crystal  symmetry  system  functional  result
NbIr3Ga2  #123  at p = 5 GPa  r²SCAN  DOS within ~0.2 eV of EF 0.259 states/eV per atom; C13 218.3 GPa; C33 419.5 GPa; C44 138.3 GPa
IrCoZnGa  F-43m  -  SCAN+rVV10  DOS within ~0.2 eV of EF 0.299 states/eV per atom; Fermi velocity averaged over the Fermi surface 7.369 10⁵ m/s
CaBe2Ge2-type YIr2Si2  -  -  vdW-DF-C09  DOS within ~0.2 eV of EF 0.505 states/eV per atom
Ti3Co2Au3  P-62m  +3.38% shear strain between [11-20] and [0001]  r²SCAN  DOS within ~0.2 eV of EF 0.690 states/eV per atom; elastic strain energy 3.226 meV/atom; shear stress 2.051 GPa
ordered Hf1.5Ti0.5Fe  #38  same cell size and shape as Hf3TiRu2  BLYP  DOS within ~0.2 eV of EF 1.221 states/eV per atom; spin polarization near EF -2.32 %; maximum spin magnetic moment on a single atom 0.813 Bohr magnetons
Ti2TaAl3  #65  under uniaxial strain of -1.2% in the [100] direction  r²SCAN  DOS within ~0.2 eV of EF 0.601 states/eV per atom; elastic strain energy 0.981 meV/atom; uniaxial stress (tension positive) -1.470 GPa
InAlSe2  R-3m  -  TM  DOS within ~0.2 eV of EF 0.107 states/eV per atom
Nb2Ti4Ta3  #164  -  vdW-DF-cx  DOS within ~0.2 eV of EF 1.806 states/eV per atom